Simulation summary

Crystal & Case & Method & Remark & Result \\
\hline
β-Si$_{3}$N$_{4}$(0001) functionalized with 6.0 NH$_{2}$ and 6.0 NH per square nanometer & reaction N-H* + N-Ti(OiPr)3* → (N)2Ti(OiPr)2* + iPrOH (later ligand exchange; following N-H* + Ti(OiPr)4 → N-Ti(OiPr)3* + iPrOH; the grafted Ti is bonded to one NH of the surface), 1.50 nm² supercell & RPBE//r²SCAN+rVV10 & r2SCAN+rVV10 missed its lab check on barriers; may be largely strain & barrier height ΔE‡ 1.41 eV; reverse activation energy relative to the adsorbed products 0.34 eV; overall ΔE‡ including the desorption step (greatest rise from any state to any that follows it) 1.41 eV \\
otherwise clean Ge(001)-2×1, strained by −3.0% in its plane & reaction PH2* → PH* + H* (decomposition of an adsorbed fragment; the group's H moves to a surface Ge atom that is two bonds from its site, and its P atom bonds to a surface Ge atom that is two bonds from its site) at the two atoms of one dimer (Ge-PH2 and Ge-H), 2.41 nm² cell & HSE06-D3(BJ)//r²SCAN+rVV10 & r2SCAN+rVV10 missed its lab check on barriers; its electronic state is in doubt; may be too high, as neighbouring dimers tilt alike at a saddle & forward reaction barrier, E$_{a}$,fwd 1.60 eV; energy barrier of the reverse step 1.05 eV \\
low-cristobalite SiO$_{2}$(101) with 4.9 single silanol groups per square nanometre & reaction O-VO(OiPr)2* + H → O-VO(OiPr)* + iPrOH (ligand's removal by a hydrogen atom; following O-H* + VO(OiPr)3 → O-VO(OiPr)2* + iPrOH; the grafted V is bonded to one O of the surface), 1.63 nm² surface cell & ωB97M-V//r²SCAN+rVV10 with a CCSD(T) cluster correction & not checked against measurements & E$_{a}$ (relative to the adsorbed state) 0.38 eV; reverse activation energy from the adsorbed products 2.99 eV; E$_{a}$,overall incl. desorption (largest energy increase from any state to a later one) 1.26 eV \\
(2×1) Si(100) with one bromine atom chemisorbed on each atom of the surface dimers & etch step (*Si)2SiBr2 + H2O(g) → (*Si)SiBr2(OH) + *SiH (H2O breaking the Si-Si back bond; once the site has reacted with 1 Br2), 1.18 nm² surface cell & r²SCAN+rVV10 & this method missed its lab check on barriers; includes the strain of a crowded layer; one ligand starts as a bridge to another atom; other bonds change too & forward barrier from the adsorbed state 0.59 eV; ΔE$_{TS}$ vs. isolated reactants 0.35 eV; E$_{a}$ (reverse) 1.83 eV; E$_{a}$,overall (largest value of later-state energy minus earlier-state energy) 0.59 eV \\
otherwise H-covered Ge(001)-2×1 & reaction Cl* + H* → HCl(g) (recombinative desorption) at neighbouring atoms of two dimers in one row (Ge-Cl and Si-H), 2.56 nm² cell & HSE06-D3(BJ)//r²SCAN+rVV10 & r2SCAN+rVV10 missed its lab check on barriers; no saddle was found & forward reaction barrier, E$_{a}$,fwd 2.67 eV \\